DFT results

Crystal & System & Theory & Remark & E$_{ads}$ of the molecule (negative = bound) [eV] \\
\hline
amorphous SiO2 with 4.1 OH per nm² & NH3 adsorbed on a full inhibitor layer of acetic acid (bound by AcOH + OH* → C2H3O2* + H2O; 3.4 per nm²), 1.45 nm² cell & optB88-vdW//r2SCAN+rVV10 & r2SCAN+rVV10 missed its lab check on layers' densities and losses; one patch of a glass that a learned potential made; the slab has a lower form & -0.60 \\
clean W(110) & MoF6 adsorbed on a full inhibitor layer of 3-hexyne (bound by hexyne → C6H9* + ½ H2; 3.4 per nm²), less one molecule per cell,, 1.48 nm² surface unit cell & optB88-vdW//r2SCAN+rVV10 & not checked against measurements & -2.95 \\
amorphous Si3N4 with 4.3 NH2 and 4.3 NH per nm² & Mo(CO)6 adsorbed on a full inhibitor layer of benzotriazole (bound by benzotriazole + NH2* → C6H4N3* + NH3; 3.4 per nm²), 1.16 nm² cell & ωB97M-V//r2SCAN+rVV10 & not checked against measurements; one patch of a glass that a learned potential made; the slab has a lower form & -0.70 \\
(2×2)-O/Ru(0001) with 1/4 ML of O at hcp sites & MoF6 adsorbed, 1.01 nm² surface unit cell & optB88-vdW//r2SCAN+rVV10 & not checked against measurements & -0.80 \\
a-Al$_2$O$_3$ (7.2 OH/nm²) & WCl5 adsorbed on a full inhibitor layer of bis(dimethylamino)dimethylsilane (bound by SiMe2(NMe2)2 + H* → SiC4H12N* + C2H7N; 1.8 per nm²), 1.11 nm² surface unit cell & r2SCAN+rVV10 & not checked against measurements; it binds more strongly between the inhibitors; one patch of a glass that a learned potential made; the slab has a lower form & -0.96 \\
TiN (100), bare & Mo(C6H6)2 adsorbed on a full inhibitor layer of bis(dimethylamino)dimethylsilane (bound by SiMe2(NMe2)2 → SiC4H12N* + C2H6N*; 1.1 per nm²), 1.78 nm² surface unit cell & optB88-vdW//r2SCAN+rVV10 & not checked against measurements; a structure isn't fully relaxed; its electronic state is in doubt & -0.84 \\
a-HfO$_2$ (6.7 OH/nm²) & butyl(dimethylamino)dimethylsilane adsorbed, 1.19 nm² surface unit cell & ωB97M-V//r2SCAN+rVV10 & not checked against measurements; crowded by its periodic images; one patch of a glass that a learned potential made & -1.61 \\